First-principles data

Compound & Symmetry & Case & Functional & Remark & Result \\
\hline
the reaction AlH(CH3)2* → AlH(CH3)* + CH3* on Al-terminated Al3Ta(110) precovered with 5.7 I per nm² & - & 1.4 nm² cell & harmonic transition-state theory on optB88-vdW//rev-vdW-DF2 & the same calculation in rev-vdW-DF2 missed its lab check on clean surfaces' barriers; the layer rearranges into a higher form than its reference, and a lower one may exist; any barrier to entering the layer is left out; only an estimate, as no saddle converged; further bonds break past the saddle & decadic logarithm of the reactive sticking coefficient at 300 °C in the absence of blocking by the layer 0.0 \\
α-cristobalite SiO2(101) slab with single (Q3) silanols at a coverage of 4.9 nm⁻² & - & C atom (in C12H15HfO; bonded to H, 2 C and Hf; one of 8 alike) of the adsorbed product of the step O-Hf(MeCp)2(OMe)* + H2O → O-Hf(MeCp)2(OH)* + MeOH (earlier: Hf(MeCp)2Me(OMe) binds at O-H and loses Me as CH4), areal coverage of 0.61 per square nanometer & HSE06 ΔSCF on r2SCAN+rVV10 geometries & not checked against measurements; the product may have lower forms & core-level C 1s binding-energy shift (relative to C bonded to H, 2 C and Hf in gaseous Hf(MeCp)2Me(OMe), a mean over 4 such atoms) 0.48 eV \\
hydroxylated h-La2O3(0001) with 10.0 OH nm⁻² & - & N atom (in C9H17N2Zr; bonded to 2 C and Zr; accepting an H bond from O; one of 2 alike) of the adsorbed product of the step O-H* + ZrCp(NMe2)3 → O-Zr(C5H5)(NMe2)2* + HNMe2, areal coverage of 0.83 per square nanometer & PBEsol ΔSCF on r2SCAN+rVV10 geometries & not checked against measurements; one of several forms of this termination; the surface is metastable, as it has a lower form; the product may have lower forms; a little less sure, as it converged slowly & core-electron binding-energy shift, N 1s, relative to N bonded to 2 C and Zr in ZrCp(NMe2)3 gas, averaged over 3 such sites -1.74 eV \\
Ta5N6 (tantalum nitride) & No. 193 & point defect Be_Ta, most stable of the symmetry-inequivalent sites & optB86b-vdW on r2SCAN geometries & not checked against measurements & defect formation energy of dissolved Be, chemical potentials fixed by bulk Be and bulk Ta 0.19 eV \\